Calculated properties

| compound | theory | remark | result |
|---|---|---|---|
| SiH2F2(a) → SiH2F(a) + F(a) on the Ir(211) facet | harmonic transition-state theory on RPBE//rev-vdW-DF2 | it probably has a faster way to split; the reactant is unbound in this method, so this means little | base-10 logarithm of the forward reaction rate constant in s⁻¹ at 200 °C 3.6; base-10 logarithm of the forward reaction rate constant in s⁻¹ at 300 °C 5.0; base-10 logarithm of the forward reaction rate constant in s⁻¹ at 400 °C 6.0 |
| reaction Rh(CH2CHCHCH2)(Cp)* + O* → Rh(Cp)* + CH2CHCHCH2O* on Rh(111) | harmonic transition-state theory on optB88-vdW//rev-vdW-DF2 | the same calculation in rev-vdW-DF2 missed its lab check on barriers; DFT didn't follow the whole path | log10(kf/s⁻¹) at 200 °C, per site at unit coverages -10.0; log10(kf/s⁻¹) at 300 °C, per site at unit coverages -6.1; log10(kf/s⁻¹) at 400 °C, per site at unit coverages -3.3; log10 of the reverse rate coefficient in s⁻¹ per surface site at 300 °C, for unit coverages of the reacting species -5.8 |
| the reaction CCHCHCHC* → CHCHCHC* + C* on Ru(10-11) | harmonic transition-state theory on RPBE//rev-vdW-DF2 | - | base-10 logarithm of the forward reaction rate constant in s⁻¹ at 200 °C -0.3; base-10 logarithm of the forward reaction rate constant in s⁻¹ at 300 °C 2.1; base-10 logarithm of the forward reaction rate constant in s⁻¹ at 400 °C 3.8; log10 of the reverse rate coefficient in s⁻¹ per surface site at 300 °C, for unit coverages of the reacting species -1.8 |
| the reaction N2H4* → NH2NH* + H* on Mo/N-terminated β-Mo2N(001) | harmonic transition-state theory on r2SCAN+rVV10//rev-vdW-DF2 | the same calculation in rev-vdW-DF2 missed its lab check on barriers | base-10 logarithm of the forward reaction rate constant in s⁻¹ at 200 °C 8.6; base-10 logarithm of the forward reaction rate constant in s⁻¹ at 300 °C 9.4; base-10 logarithm of the forward reaction rate constant in s⁻¹ at 400 °C 10.0; log10 of the reverse rate coefficient in s⁻¹ per surface site at 300 °C, for unit coverages of the reacting species 2.1; log10 of the fraction of gas-phase collisions with the surface that lead to reaction at 300 °C 0.0 |
| step HF* + O* → OH* + F* on the (321) facet of Mo | harmonic transition-state theory on rev-vdW-DF2 | this method missed its lab check on barriers | log10(kf/s⁻¹) at 200 °C, per site at unit coverages 12.0; log10(kf/s⁻¹) at 300 °C, per site at unit coverages 12.0; log10(kf/s⁻¹) at 400 °C, per site at unit coverages 11.9; log10 of the reverse rate coefficient in s⁻¹ per surface site at 300 °C, for unit coverages of the reacting species 1.2 |
| reaction Ni(CH3NC(CH3)NCH2)* → Ni* + CH3NC(CH3)NCH2* on Ni/Si-terminated NiSi(111) | harmonic transition-state theory on r2SCAN+rVV10//rev-vdW-DF2 | the same calculation in rev-vdW-DF2 missed its lab check on barriers; the saddle has no imaginary mode on a rigid slab | base-10 logarithm of the forward reaction rate constant in s⁻¹ at 200 °C 3.0; base-10 logarithm of the forward reaction rate constant in s⁻¹ at 300 °C 4.5; base-10 logarithm of the forward reaction rate constant in s⁻¹ at 400 °C 5.6; log10 of the reverse rate coefficient in s⁻¹ per surface site at 300 °C, for unit coverages of the reacting species 7.2 |
| O loss from MoO2Cl2* to give MoOCl2* and O* on the Si-terminated (10-11) facet of hexagonal-phase MoSi2 | harmonic transition-state theory on rev-vdW-DF2 | this method missed its lab check on barriers; the barrier may be too low, as DFT didn't follow the whole path | base-10 logarithm of the forward reaction rate constant in s⁻¹ at 200 °C 1.2; base-10 logarithm of the forward reaction rate constant in s⁻¹ at 300 °C 3.2; base-10 logarithm of the forward reaction rate constant in s⁻¹ at 400 °C 4.6; log10 of the reverse rate coefficient in s⁻¹ per surface site at 300 °C, for unit coverages of the reacting species -0.8; log10 of the fraction of gas-phase collisions with the surface that lead to reaction at 300 °C 0.0 |
| CH4* ⟶ CH3* + H* at the Al-terminated (110) facet of γ-phase TiAl | harmonic transition-state theory on r2SCAN+rVV10//rev-vdW-DF2 | the same calculation in rev-vdW-DF2 missed its lab check on barriers; the slab's lower magnetic state isn't used | base-10 logarithm of the forward reaction rate constant in s⁻¹ at 200 °C -4.4; base-10 logarithm of the forward reaction rate constant in s⁻¹ at 300 °C -1.8; base-10 logarithm of the forward reaction rate constant in s⁻¹ at 400 °C -0.1; log10 of the fraction of gas-phase collisions with the surface that lead to reaction at 300 °C -13.4 |
| reaction of adsorbed Al(N(CH3)2)3 with adsorbed ScCl3 to give adsorbed Al(N(CH3)2)3Cl and ScCl2 on the Al/Sc-terminated (111) surface of Al3Sc | harmonic transition-state theory on rev-vdW-DF2 | this method missed its lab check on barriers | log10(kf/s⁻¹) at 200 °C, per site at unit coverages -1.5; log10(kf/s⁻¹) at 300 °C, per site at unit coverages 0.9; log10(kf/s⁻¹) at 400 °C, per site at unit coverages 2.6; log10 of the reverse rate coefficient in s⁻¹ per surface site at 300 °C, for unit coverages of the reacting species 9.5 |
| reaction TiBr4* + SiCl3* → TiBr3* + SiBrCl3* on Si-terminated C49-TiSi2(021) (axes a < c < b) | harmonic transition-state theory on rev-vdW-DF2 | this method missed its lab check on barriers; the path may rise further; only an estimate, as no saddle converged; further bonds break past the saddle | log10(kf/s⁻¹) at 200 °C, per site at unit coverages 12.5; log10(kf/s⁻¹) at 300 °C, per site at unit coverages 12.4; log10(kf/s⁻¹) at 400 °C, per site at unit coverages 12.4 |
| the reaction CH3C(O)CHC(CH2)O* + O* → CH2C(O)CHC(CH2)O* + OH* on Co(0001) | harmonic transition-state theory on r2SCAN+rVV10//rev-vdW-DF2 | the same calculation in rev-vdW-DF2 missed its lab check on barriers; the barrier may be too low, as DFT didn't follow the whole path | log10(kf/s⁻¹) at 200 °C, per site at unit coverages 3.2; log10(kf/s⁻¹) at 300 °C, per site at unit coverages 4.8; log10(kf/s⁻¹) at 400 °C, per site at unit coverages 6.0; log10 of the reverse rate coefficient in s⁻¹ per surface site at 300 °C, for unit coverages of the reacting species 3.3 |
| the reaction CH2NC* → CHNC* + H* on Ni(111) | harmonic transition-state theory on RPBE//rev-vdW-DF2 | - | base-10 logarithm of the forward reaction rate constant in s⁻¹ at 200 °C 1.2; base-10 logarithm of the forward reaction rate constant in s⁻¹ at 300 °C 3.1; base-10 logarithm of the forward reaction rate constant in s⁻¹ at 400 °C 4.4; log10 of the reverse rate coefficient in s⁻¹ per surface site at 300 °C, for unit coverages of the reacting species 8.5 |
| the reaction Ti(NH3)I* → TiI* + NH3* on N/Ti-terminated TiN(100) | harmonic transition-state theory on RPBE//rev-vdW-DF2 | - | base-10 logarithm of the forward reaction rate constant in s⁻¹ at 200 °C 6.3; base-10 logarithm of the forward reaction rate constant in s⁻¹ at 300 °C 7.4; base-10 logarithm of the forward reaction rate constant in s⁻¹ at 400 °C 8.1; log10 of the reverse rate coefficient in s⁻¹ per surface site at 300 °C, for unit coverages of the reacting species 10.9 |
| CH2NH(a) → CHNH(a) + H(a) on the W(110) facet | harmonic transition-state theory on RPBE//rev-vdW-DF2 | - | base-10 logarithm of the forward reaction rate constant in s⁻¹ at 200 °C 10.8; base-10 logarithm of the forward reaction rate constant in s⁻¹ at 300 °C 11.2; base-10 logarithm of the forward reaction rate constant in s⁻¹ at 400 °C 11.5; log10 of the reverse rate coefficient in s⁻¹ per surface site at 300 °C, for unit coverages of the reacting species 4.5; log10 of the fraction of gas-phase collisions with the surface that lead to reaction at 300 °C 0.0 |
| C2H5* dissociation to CH3* + CH2* on Mo3Si(110)-Si | harmonic transition-state theory on r2SCAN+rVV10//rev-vdW-DF2 | the same calculation in rev-vdW-DF2 missed its lab check on barriers | base-10 logarithm of the forward reaction rate constant in s⁻¹ at 200 °C -8.4; base-10 logarithm of the forward reaction rate constant in s⁻¹ at 300 °C -4.9; base-10 logarithm of the forward reaction rate constant in s⁻¹ at 400 °C -2.3; log10 of the reverse rate coefficient in s⁻¹ per surface site at 300 °C, for unit coverages of the reacting species -3.3 |